Within PBEsol on HSE06 geometries, a Tc dopant on a Ga site in monoclinic Ga2O3 (charge +3, spin 1/2, on the Ga site with 4 O at a mean 1.84 Å, about Cs symmetry, nucleus: Tc with 4 O at 1.73 to 1.76 Å, part of the defect and with the most spin) (remark: transition-metal guests' couplings missed their lab check; the orbital term is left out, and may be large) is found to have an isotropic ⁹⁹Tc hyperfine coupling a of -55.4 MHz and an axial ⁹⁹Tc hyperfine coupling b (A∥ = a + 2b) of 110 MHz. Within r2SCAN on HSE06 geometries, S on As's site next to a vacancy of Ga in zinc-blende GaAs in F-43m (charge -1, spin 1/2, about Cs symmetry, nucleus: As with 4 Ga at 2.45 to 2.47 Å, 4.16 Å from the atom with the most spin, mean of 2 alike) (remark: the isotropic part lacks core polarization; in a test radical the isotropic part was over 25% off the all-electron value) is found to have an isotropic ⁷⁵As hyperfine coupling a of 12.8 MHz and an axial ⁷⁵As hyperfine coupling b (A∥ = a + 2b) of 10.5 MHz. Within DFT-r2SCAN, P on Ge's site next to P on Ge's site in diamond-cubic Ge in Fd-3m (at the measured lattice, charge 0, D3d symmetry, local vibrational mode: the 2nd highest of 2, shared by the defect's P and P, 2-fold degenerate) (remark: a nearby empty level may soften the modes too much; the cell may be too small; may depend on the cell's size and k-points) is found to have a harmonic wavenumber of 352 cm-1. Within r2SCAN-D4/SMD//B3LYP-D4, hydrolytic cleavage of the silicon–oxygen bond of the SiO2 model compound Si(OH)2F-OSi(OH)3 by H2O in an aqueous medium (associative mechanism in pure water, 2 extra explicit H2O, alternative to the lowest-energy path found) (remark: this method missed its lab check) is found to have a Gibbs energy barrier at 25 °C (largest rise from the reactants or any minimum reached first) of 52.3 kJ/mol.